{"formula": "dissociation of an isolated IrF₆ molecule into IrF₅ and F⁻ upon capture of a free electron", "xc": "r2SCAN-D4//ωB97X-D3(BJ)", "remark": "not checked against measurements; includes a large, rough spin-orbit shift", "minimum energy thermochemically required for the reaction at 0 K [eV]": 0.38}
{"formula": "the gas-phase dissociative electron attachment e⁻ + GeF(OH)3 → GeF(OH)2 + OH⁻", "xc": "CCSD(T)//ωB97X-D3(BJ)", "remark": "not checked against measurements", "minimum energy thermochemically required for the reaction at 0 K [eV]": 2.81}
{"formula": "the gas-phase ion-pair formation e⁻ + SbH2(NHMe) → SbH2⁻ + NHMe⁺ (rearranged) + e⁻", "xc": "ωB97M-V//ωB97X-D3(BJ)", "remark": "not checked against measurements", "minimum energy thermochemically required for the reaction at 0 K [eV]": 6.90}
{"formula": "the gas-phase dissociative ionization e⁻ + CF3SO3H → CF3SO2⁺ (as loosely held pieces) + OH + 2 e⁻", "case": "parent molecule: trifluoromethanesulfonic acid", "xc": "ωB97M-V//ωB97X-D3(BJ)", "remark": "not checked against measurements", "minimum energy thermochemically required for the reaction at 0 K [eV]": 13.10}
{"formula": "gas-phase ion-pair formation e⁻ + Cr(acac) → Cr⁺ + acac⁻ + e⁻", "case": "acac: acetylacetonato", "xc": "r2SCAN-D4//ωB97X-D3(BJ)", "remark": "not checked against measurements", "minimum energy thermochemically required for the reaction at 0 K [eV]": 8.01}
{"formula": "gas-phase dissociative ionization e⁻ + Ru(EtCp)Et(CO) → RuEt(CO) + EtCp⁺ + 2 e⁻", "xc": "PBE0-D3(BJ)//ωB97X-D3(BJ)", "remark": "not checked against measurements; a ground state's spin is unsure", "minimum energy thermochemically required for the reaction at 0 K [eV]": 11.82}
{"formula": "reaction CCl₂Br₂(g) + e⁻ → CClBr₂⁺(g) + Cl⁻(g) + e⁻", "xc": "r2SCAN-D4//ωB97X-D3(BJ)", "remark": "not checked against measurements", "minimum energy thermochemically required for the reaction at 0 K [eV]": 7.01}
{"formula": "gas-phase dissociative electron attachment e⁻ + AlMe(nPr) → AlMe + nPr⁻", "xc": "PBE0-D3(BJ)//ωB97X-D3(BJ)", "remark": "not checked against measurements", "minimum energy thermochemically required for the reaction at 0 K [eV]": 1.92}
{"formula": "gas-phase dissociative electron attachment e⁻ + Hf(vinyl)Cl3 → HfCl3⁻ + C2H3", "xc": "CCSD(T)//ωB97X-D3(BJ)", "remark": "not checked against measurements", "minimum energy thermochemically required for the reaction at 0 K [eV]": 2.27}
{"formula": "the gas-phase dissociative ionization e⁻ + TeOF2 → TeOF + F⁺ + 2 e⁻", "xc": "CCSD(T)//ωB97X-D3(BJ)", "remark": "not checked against measurements", "minimum energy thermochemically required for the reaction at 0 K [eV]": 21.54}
{"formula": "electron-impact ion-pair formation from gas-phase BCl₂(NSi₂H₆) yielding BCl₂⁺ and NSi₂H₆⁻", "xc": "PBE0-D3(BJ)//ωB97X-D3(BJ)", "remark": "not checked against measurements", "minimum energy thermochemically required for the reaction at 0 K [eV]": 10.25}
{"formula": "C₂F⁻ + H dissociation channel of electron attachment to an isolated C₂HF molecule", "case": "parent molecule: fluoroacetylene", "xc": "r2SCAN-D4//ωB97X-D3(BJ)", "remark": "not checked against measurements", "minimum energy thermochemically required for the reaction at 0 K [eV]": 2.51}
{"formula": "dissociation of an isolated TeHCl molecule into TeH and Cl⁻ upon capture of a free electron", "xc": "CCSD(T)//ωB97X-D3(BJ)", "remark": "not checked against measurements", "minimum energy thermochemically required for the reaction at 0 K [eV]": -1.08}
{"formula": "the gas-phase dissociative electron attachment e⁻ + PO(OH) → P(OH)⁻ + O", "xc": "ωB97M-V//ωB97X-D3(BJ)", "remark": "not checked against measurements", "minimum energy thermochemically required for the reaction at 0 K [eV]": 6.59}
{"formula": "gas-phase dissociative electron attachment e⁻ + SbCl2(SMe) → SbCl(SMe)⁻ + Cl", "xc": "ωB97M-V//ωB97X-D3(BJ)", "remark": "not checked against measurements", "minimum energy thermochemically required for the reaction at 0 K [eV]": 1.51}
{"formula": "gas-phase dissociative electron attachment e⁻ + InMePh → InMe⁻ + Ph", "xc": "r2SCAN-D4//ωB97X-D3(BJ)", "remark": "not checked against measurements", "minimum energy thermochemically required for the reaction at 0 K [eV]": 1.18}
{"formula": "gas-phase dissociative electron attachment e⁻ + TiCp(OH)3 → TiCp(OH)2 + OH⁻", "xc": "ωB97M-V//ωB97X-D3(BJ)", "remark": "not checked against measurements", "minimum energy thermochemically required for the reaction at 0 K [eV]": 2.13}
{"formula": "gas-phase ion-pair formation e⁻ + BMe(OH2) → B(OH2)⁻ (as loosely held pieces) + CH3⁺ + e⁻", "xc": "ωB97M-V//ωB97X-D3(BJ)", "remark": "not checked against measurements", "minimum energy thermochemically required for the reaction at 0 K [eV]": 7.98}
{"formula": "gas-phase ion-pair formation e⁻ + Si(NMe2)(OMe)2 → Si(OMe)2⁺ + NMe2⁻ + e⁻", "xc": "B2GP-PLYP-D3(BJ)//ωB97X-D3(BJ)", "remark": "not checked against measurements", "minimum energy thermochemically required for the reaction at 0 K [eV]": 9.92}
{"formula": "gas-phase ion-pair formation e⁻ + PMe2(OtBu) → PMe(OtBu)⁺ + CH3⁻ + e⁻", "xc": "PBE0-D3(BJ)//ωB97X-D3(BJ)", "remark": "not checked against measurements", "minimum energy thermochemically required for the reaction at 0 K [eV]": 9.86}
{"formula": "gas-phase dissociative electron attachment e⁻ + 1-C6H12 → CH3CH2CH2CHCHCH2⁻ + H", "case": "parent molecule: 1-hexene", "xc": "PBE0-D3(BJ)//ωB97X-D3(BJ)", "remark": "not checked against measurements", "minimum energy thermochemically required for the reaction at 0 K [eV]": 2.94}
{"formula": "gas-phase dissociative ionization e⁻ + SiF3(NEt2) → SiF3 + NEt2⁺ (rearranged) + 2 e⁻", "xc": "ωB97M-V//ωB97X-D3(BJ)", "remark": "not checked against measurements", "minimum energy thermochemically required for the reaction at 0 K [eV]": 9.65}
{"formula": "gas-phase reaction e + SiO(OH)₂ → Si(OH)₂ + O⁺ + 2e", "xc": "B2GP-PLYP-D3(BJ)//ωB97X-D3(BJ)", "remark": "not checked against measurements", "minimum energy thermochemically required for the reaction at 0 K [eV]": 19.37}
{"formula": "NCO⁻ + Sn(NCO)₃ fragmentation channel in DEA to gaseous Sn(NCO)₄", "xc": "ωB97M-V//ωB97X-D3(BJ)", "remark": "not checked against measurements", "minimum energy thermochemically required for the reaction at 0 K [eV]": 0.08}